Computed values

We ran DFT-PBEsol on HgZnSe2 (Pna21) and found that its highest zone-centre vibration of the computed cell is 216.3 cm⁻¹.
When ZrScSb (P4/nmm) is calculated with PET-OMAD-S (machine-learned potential), the highest zone-centre vibration of the computed cell is 295.7 cm⁻¹ and the energy of mixing from Sc2Sb and Zr2Sb in the P4/nmm structure is 38.08 meV/atom.
When CsRb5Au4I2 (C2) is calculated with DFT-HSE06, the highest zone-centre vibration of the computed cell is 80.76 cm⁻¹ and the energy of mixing from Cs3Au2I and Rb3Au2I in the Immm structure is 1.481 meV/atom.
When Sb3AsS2Se4 (Cm) is calculated with r2SCAN+D3(BJ), the highest zone-centre vibration of the computed cell is 244.7 cm⁻¹.
When Tl2PbCl4 (C2/m) is calculated with DFT-PBEsol, the highest zone-centre vibration of the computed cell is 201.6 cm⁻¹.
When Ga2SeS2 (Cm) is calculated with PET-MAD-S 1.6 (machine-learned potential), the highest zone-centre vibration of the computed cell is 417.2 cm⁻¹ and the energy of mixing from Ga2S3 and Ga2Se3 in the Cm structure is 4.705 meV/atom.
We ran PET-OMat-S (machine-learned potential) on BaSrMg2Ge2 (P4mm) and found that its highest zone-centre vibration of the computed cell is 255.8 cm⁻¹.
When NaLi3Be2TeS3 (Cm) is calculated with DFT-HSE06, the highest zone-centre vibration of the computed cell is 611.9 cm⁻¹.
We ran DFT-r2SCAN on BaSrAlNbO6 (F-43m) and found that its highest zone-centre vibration of the computed cell is 801.6 cm⁻¹.
We ran DFT-r2SCAN on Mg2Au2Al (C2/m) (remark: doubtful: the k-mesh, or the interpolation on it, may be too coarse) and found that its highest zone-centre vibration of the computed cell is 360.2 cm⁻¹.
When Si2Te3S (Cm) is calculated with optPBE-vdW, the highest zone-centre vibration of the computed cell is 490.6 cm⁻¹.
We ran DFT-HSE06 on Al3GaPAs2Sb (P1) and found that its highest zone-centre vibration of the computed cell is 401.7 cm⁻¹ and its energy of mixing from Ga4PAs2Sb and Al4PAs2Sb in the I-4 structure is 2.221 meV/atom.
We ran DFT-r2SCAN on HfZrIr2As2 (P-4m2) and found that its highest zone-centre vibration of the computed cell is 247.1 cm⁻¹ and its energy of mixing from ZrIrAs and HfIrAs in the F-43m structure is -0.412 meV/atom.
When NaMnSb (P4/nmm) (-1.5% strain applied along the [100] axis) is calculated with MACE-MPA-0 (machine-learned potential), the highest zone-centre vibration of the computed cell is 182.9 cm⁻¹, the energy relative to the unstrained cell is 0.697 meV/atom and the uniaxial stress, positive in tension is -0.560 GPa.
We ran PET-OMat-S (machine-learned potential) on Zr2C (C2/m) and found that its highest zone-centre vibration of the computed cell is 561.6 cm⁻¹.
We ran DFT-PBEsol on Cs2H2SeS (Pm) and found that its highest zone-centre vibration of the computed cell is 2567 cm⁻¹ and its energy of mixing from CsHS and CsHSe in the P21/m structure is 2.856 meV/atom.